{"formula": "Y2GaPb5", "sg": "#123", "xc": "r2SCAN", "rigidity modulus [GPa]": 18, "elastic modulus [GPa]": 49}
{"formula": "AlTiN2", "sg": "#129", "observed": "Ti0.5Al0.5N (alloy): Young's modulus 450 GPa (film, approximate, sputtered coating, residual stress -1.5 GPa)", "xc": "r2SCAN+rVV10", "rigidity modulus [GPa]": 226, "elastic modulus [GPa]": 536}